Simulation summary

We ran r2SCAN+rVV10 on single Rh atom on unsupported 1H-phase MoSe$_2$ monolayer with a pore left by removing one Mo and its full shell of six Se (at the global energy minimum) and found that its atom–sheet distance, measured from the sheet's mid-plane is 0.17 angstrom, its Bader effective charge of Rh, positive for electron loss is -0.41 e, its Hirshfeld magnetic moment of Rh is 0.05 μB, its total spin magnetic moment is 1 μB, its closest Rh–Mo distance is 2.35 angstrom and its closest Rh–Se distance is 2.38 angstrom.

When [Co(C$_2$H$_5$O$_7$P$_2$)(H$_2$O)$_4$]⁻(aq) (octahedral, quartet, ligand bound by 2 phosphoryl O, protonated at alcohol O and phosphoryl O; ligand, in any protonation state: 1-hydroxyethane-1,1-diphosphonate) is calculated with ωB97M-V/SMD//B3LYP-D4 with no outer waters, the lowest Wiberg bond order from Co to the ligand's phosphoryl O is 0.18, the highest Wiberg bond order from Co to the ligand's phosphoryl O is 0.21, the min. Co–O(aqua) Wiberg bond order (WBO) is 0.14 and the largest Co–water Wiberg bond order is 0.15.

When MoF$_6$ on Si$_{0.5}$Ge$_{0.5}$(100)-(2×1):H, one H on every dimer atom (molecularly adsorbed at 0.82 per nm²) is calculated with r2SCAN+rVV10 (remark: not checked against measurements; the gap nearly closes, so it's sensitive to the cell and method; one random arrangement of the alloy; at best metastable, as a reacted form is lower in r2SCAN+rVV10), the ΔE$_{ads}$ (negative means binding) is -0.61 eV.

We ran HSE06-D3(BJ)//r2SCAN+rVV10 on the reaction Al* + 3 F* + PMe3(g) → Al vacancy + AlF3(PMe3)(g) at a top Al atom (originally bonded to 5 F) on surface site with coordination number 5 on α-AlF$_3$(01$\bar{1}$2) (surface area of 1.92 nm² per cell) (remark: not checked against measurements) and found that its overall reaction energy per atom removed is 3.56 eV.

We ran DFT-r2SCAN on a Ga atom (bonded to 4 O; 3.75 Å from the defect) at an O vacancy (charge +2; the missing O was bonded to 3 In and 1 Zn; nearest metals In at 2.2 Å, In at 2.2 Å, In at 2.4 Å, Zn at 2.9 Å and In at 3.6 Å) in amorphous In-Ga-Zn oxide (In:Ga:Zn = 2:1:1) (remark: not checked against measurements; a learned potential made the glass; includes a lasting rearrangement of the glass; without the cell's charged background, about 0.2 eV higher per unit of positive charge; with the core hole its sign may differ) and found that its Ga 1s XPS binding energy shift (initial-state approximation) referenced to the mean of all Ga sites in the defect-free film is -0.24 eV and its Ga 1s binding energy shift in the initial-state approximation, relative to the same atom without the defect is 0.15 eV.

When gaseous GaEt2Cl (name: chlorodiethylgallium) is calculated with B2GP-PLYP-D3(BJ)//ωB97X-D3(BJ), the first vertical ionization energy is 9.38 eV.

When wurtzite AlN with 8.33% Zn and 8.33% Hf on the cation sublattice ((0001) film, +3% biaxial strain, one Al$_{40}$Zn$_4$Hf$_4$N$_{48}$ SQS, single-domain) is calculated with r2SCAN+rVV10 (remark: not checked against measurements), the stress-form piezoelectric constant (e33) is 2.53 C/m², the stress-form piezoelectric constant (e31) is -0.48 C/m², the stress-form piezoelectric constant (e15) is -0.11 C/m² and the effective e$_{31}$ of a clamped film is -1.68 C/m².

When gaseous GaMe(iPr) (name: isopropyl(methyl)gallium) is calculated with binary-encounter-Bethe (BEB) theory on Hartree-Fock orbitals with an ωB97M-V threshold (remark: not checked against measurements), the peak electron-impact TICS is 14.7 Å² and the electron energy at which the ionization cross section peaks is 72 eV.

When ordinary oxygen site in the vicinity of the interface of amorphous HfO$_2$ on amorphous InGa$_3$Zn$_2$O$_8$ (0.7 Å into the amorphous InGa3Zn2O8 from interface 2, total charge +1, reaction: O-H → H on another O, sought towards the channel's middle) is calculated with DFT-r2SCAN (remark: one path at one site in one model; an end point may not be fully relaxed; not checked against measurements), the barrier for the forward reaction is 0.13 eV.

We ran r2SCAN+rVV10 on AlEt3 adsorbed on bare RuAl(110) (molecularly adsorbed at 1.00 per nm²) and found that its adsorbate charge state from Bader charge analysis (net charge, electron gain negative) is 0.23 e and its Φ(with adsorbate) − Φ(without adsorbate) is -0.78 eV.

We ran ωB97X-D3(BJ) on the gas-phase reaction Si(CH3)3(N(CH3)2) + SiH(OSiH3)3 → Si(CH3)3(Si(OSiH3)3) + HN(CH3)2 (second reactant: a molecular model of a hydride; surface modeled: silica) and found that its molar reaction entropy Δ$_r$S at T = 298 K and p = 1 bar is -0.2 J/(mol K) and its ZPE correction to ΔH$_{rxn}$ is 5.2 kJ/mol.

When a surface O atom (bonded to H and Hf, and to Hf of the adsorbate; accepting an H bond from O; 1.7 Å below the adsorbate-free surface's top heavy atom) beside the adsorbed product of the step O-H* + Hf(NMe2)4 → O-Hf(NMe2)3* + HNMe2 on am-HfO$_2$ with a surface OH concentration of 6.7 per nm² (0.84 nm⁻² coverage) is calculated with r2SCAN+rVV10 (remark: one small patch, and a learned potential made the glass; the product may have lower forms), the O-H bond distance is 0.97 angstrom, the O-Hf bond distance is 2.30 angstrom, the distance from surface O to the bonded Hf atom of the adsorbate is 2.22 angstrom and the hydrogen-bond distance to the H of the donor O–H group is 1.84 angstrom.

We ran scalar-relativistic MP2 on an isolated neutral Al–Tl atom pair (lowest-energy electronic solution found, head-on encounter, energy as E$_{CM}$) (remark: not checked against measurements; lacks spin-orbit coupling, which matters here) and found that its minimum internuclear distance at a collision energy of 1 eV is 2.027 angstrom, its minimum internuclear distance at a collision energy of 3 eV is 1.871 angstrom, its minimum internuclear distance at a collision energy of 10 eV is 1.618 angstrom, its minimum internuclear distance at a collision energy of 30 eV is 1.351 angstrom and its minimum internuclear distance at a collision energy of 100 eV is 1.066 angstrom.

When the reaction SiCl2(g) + H* → SiHCl2* (insertion in a surface bond) at a surface Si atom on H-covered 4H-SiC(0001) (A = 0.98 nm² per surface cell) is calculated with RPBE//r2SCAN+rVV10 (remark: not checked against measurements), the precursor-state adsorption energy before reaction (negative = bound) is 0.16 eV and the energy of reaction, from isolated reactants to product is -0.41 eV.

When an isolated neutral Cu–Sb atom pair (lowest state found, referenced to the free atoms) is calculated with scalar-relativistic ωB97M-V (remark: not checked against measurements), the interatomic potential at 1.3 Å is 39.69 eV, the interatomic potential at 1.4 Å is 24.75 eV, the interatomic potential at 1.5 Å is 15.16 eV, the interatomic potential at 1.6 Å is 8.925 eV, the interatomic potential at 1.8 Å is 2.167 eV and the interatomic potential at 2 Å is -0.666 eV.

We ran B2GP-PLYP-D3(BJ)//ωB97X-D3(BJ) on the gas-phase dissociation AlMe(OMe)2 → AlMe(OMe) + OCH3 (remark: not checked against measurements) and found that its bond dissociation energy (BDE) at 0 K is 4.93 eV.

We ran r2SCAN molecular dynamics on the recoil ejection of F from the surface of initially bare W(110), then modified (added F: 1.2 per nm²) (kick along the outward normal to the F atom, which has 2 F-W bonds to the surface and is outermost, 0.85 nm² cell at 0 K) (remark: this method missed its lab check on differences between elements' cohesive energies; the fragment may still share charge with the slab where its flight was stopped; from the kinematics of one elastic head-on hit from behind, so not a sputtering threshold) and found that its He ion energy required to give the threshold recoil in a head-on elastic collision is 8.97 eV, its Ne ion energy required to give the threshold recoil in a head-on elastic collision is 5.16 eV, its Ar ion energy required to give the threshold recoil in a head-on elastic collision is 5.91 eV, its Kr ion energy required to give the threshold recoil in a head-on elastic collision is 8.56 eV, its Xe ion energy required to give the threshold recoil in a head-on elastic collision is 11.7 eV and its minimum electron kinetic energy needed to reach the recoil threshold is 42.9 keV.

We ran HSE06-D3//r2SCAN+rVV10 on AlMe2Cl adsorbed on Si(111), with one F on each top Si atom (coverage 0.87 per nm², intact) (remark: not checked against measurements; an idealized termination; counts from the monomer, though the vapour can be largely dimers; at best metastable, as a reacted form is lower in r2SCAN+rVV10) and found that its ΔE$_{ads}$ (negative means binding) is -0.49 eV.

When the aqueous equilibrium [WO2(O2)(OH)]⁻ ⇌ [WO3(O2)]²⁻ + H⁺ (ligand, in any protonation state: peroxide) is calculated with ωB97M-V/SMD//B3LYP-D4 with no outer waters and a literature proton hydration energy (remark: this method missed its lab check; the method's mean absolute error on like measurements is 4.1 log units), the −log K$_a$ at 25 °C is 10.0 and the Δ$_r$G° at 25 °C is 57.3 kJ/mol.

We ran HSE06 on r2SCAN geometries on an In atom (bonded to 5 O; 3.45 Å from the defect) at an O vacancy holding two H (charge 0; as two H on metals; the missing O was bonded to 1 In and 3 Ga; nearest metals Ga at 2.1 Å, Ga at 2.1 Å, In at 2.3 Å, Ga at 2.8 Å and In at 3.5 Å) in amorphous ternary oxide containing indium and gallium in a mole ratio of 1 to 5 (remark: such values missed their lab check, which had only other elements; a learned potential made the glass) and found that its C_Q(¹¹⁵In) is 308 MHz.

We ran HSE06 on r2SCAN geometries on an O atom (bonded to 4 In; 3.37 Å from the defect) at interstitial H (charge +1; as a hydroxyl; nearest metals In at 2.9 Å, In at 2.9 Å, In at 2.9 Å, In at 3.1 Å and In at 3.1 Å) in In$_2$O$_3$ (amorphous) (remark: such values missed their lab check; a learned potential made the glass; the sign means little, as η is near 1) and found that its C_Q(¹⁷O) is 2.46 MHz.

When the band of the bend of GeH bonded to three Ge (2 modes per cell) at the reacting site before the step Ge-H* + HfCl4 → Ge-Cl* + HfHCl3 on Ge(100)-(2×1)-H phase with all dimers doubly occupied as H–Ge–Ge–H (in-plane cell area of 1.3 nm²) is calculated with r2SCAN+rVV10, the position of the band's lowest-lying mode in the harmonic approximation is 552 cm-1 and the highest harmonic normal-mode frequency within the band is 557 cm-1.

When the reaction OH(surface) + HCl(g) → Cl(surface) + H2O(g) on Cl-exchanged α-cristobalite SiO$_2$(101) (initially 4.9 single silanols per nm², 1.2 OH per nm² replaced by Cl) (surface area of 1.63 nm² per cell) is calculated with rev-vdW-DF2//r2SCAN+rVV10 (remark: not checked against measurements), the average reaction energy from zero to this coverage is 0.17 eV and the mean ΔE$_{rxn}$ from 0.6 nm⁻² up to this coverage is 0.18 eV.

When the reaction Sr-O + H2O → Sr-OH + H-O of one molecule with one Sr-O bond in amorphous phase of SrTiO$_3$ (single 2.76 Å bond chosen for low E$_{TS}$, 7 O around the attacked Sr, 2 Ti and 2 Sr around the leaving O, whose other bonds make 93°, 95° and 135° with this one) is calculated with transition-state theory on r2SCAN+rVV10 (remark: not checked against measurements; a learned potential made the glass; other bonds change too; the search is unsure in glasses with a metal; the attacked bond doesn't fully break; no tunnelling or back reaction), the log10 of the rate constant in s⁻¹ from the pre-reaction complex at 400 °C is 11.9, the lg r at 400 °C (reaction frequency r per bond in s⁻¹, gas uptake equilibrated at 1 bar) is 10.6, the log10 of the rate constant in s⁻¹ from the pre-reaction complex at 900 °C is 12.4 and the lg r at 900 °C (reaction frequency r per bond in s⁻¹, gas uptake equilibrated at 1 bar) is 8.4.

We ran DD-PBE0 on r2SCAN geometries on an extra Ru atom in amorphous Ta2O5 (mean over cells' lowest sites) (remark: not checked against measurements; a learned potential made the glass; charge or spin leaves the guest in some cells) and found that its acceptor ionization energy (0/-) is 4.77 eV.

We ran r2SCAN ΔSCF on r2SCAN+rVV10 geometries on a surface As atom (bonded to Ga and 2 In; level with the surface's top heavy atom; one of 3 alike) of bare (110) face of In$_{0.5}$Ga$_{0.5}$As (remark: its lab check passed, but had no case like this; the alloy is an ordered stand-in) and found that its As 3d5/2 relative binding energy (substrate line set to zero) is -0.18 eV, its As 3d5/2 CLS in the initial-state approximation, relative to the substrate peak is -0.22 eV and its final-state (screening) contribution to the As 3d5/2 binding energy shift from the substrate line is 0.04 eV.

We ran DFT-r2SCAN on an O vacancy in amorphous InGaZnO4 of low density (5.24 g/cm³) (168-atom sample no. 4, Fermi level at the conduction band minimum, against ½O2) (remark: a learned potential made the glass; not checked against measurements) and found that its formation energy of the most favorable site in the +2 charge state is 2.04 eV and its formation energy of the most favorable site in the 0 charge state is 2.77 eV.

When an O atom (bonded to 3 Ga at 1.86 to 2.16 Å) in Ga$_2$O$_3$ (amorphous) (pristine, quenched model 4) is calculated with DFT-r2SCAN (remark: such values missed their lab check; a learned potential made the glass), the C_Q(¹⁷O) is 3.39 MHz and the quadrupole asymmetry parameter η is 0.30.

We ran r2SCAN+rVV10 on a free-standing (011) film of 6 cation layers cut from monoclinic (P21/c) ZrO2 (bare) (remark: not checked against measurements) and found that its ⟨d$_{bond}$⟩ in cation layer 1 from the surface (both faces averaged) is 2.077 angstrom, its ⟨d$_{bond}$⟩ in cation layer 2 from the surface (both faces averaged) is 2.139 angstrom and its ⟨d$_{bond}$⟩ in cation layer 3 from the surface (both faces averaged) is 2.143 angstrom.

We ran PBE0-D3(BJ)//ωB97X-D3(BJ) on the gas-phase dissociation TiMeCl2 → TiMeCl + Cl (remark: not checked against measurements) and found that its bond dissociation energy (BDE) at 0 K is 4.76 eV.

When the aqueous conversion of [Ni(HO2)3(H2O)3]⁻ (octahedral, triplet, ligand bound by 3 O, protonated at O ×3) to [Ni(HO2)2(H2O2)(OH)(H2O)2]⁻ (octahedral, triplet, ligand bound by 2 O and 1 OH, protonated at O ×3 and coordinated O) (balanced by liquid water; ligand, in any protonation state: peroxide) is calculated with LC-ωPBE-D3(BJ)/SMD//B3LYP-D4 with no outer waters (remark: not checked against measurements), the ΔG° at 25 °C is 1.6 kJ/mol.

We ran RPBE ΔSCF on r2SCAN+rVV10 geometries on a C atom (bonded to 3 H and N; one of 8 alike) of gaseous tetrakis(dimethylamido)tin (Sn(NMe2)4) (free molecule) and found that its E$_B$(C 1s) (E$_{vac}$ = 0, calibrated to one experimental line) is 290.89 eV and its carbon 1s core-electron binding energy shift (ΔCEBE) from C bonded to 4 H in gaseous CH$_4$ is 0.05 eV.